r²SCAN predicts that Pd17LaSr6 (space group R3m, No. 160) has an enthalpy of formation of -0.64 eV/atom.

r2SCAN+rVV10 predicts that Al16Zn8Li16Se39 (space group P1, No. 1) has a ρ_calc of 3.81 g cm⁻³, an energy relative to competing phases of 40 meV per atom and an E_coh per atom of 3.71 eV/atom.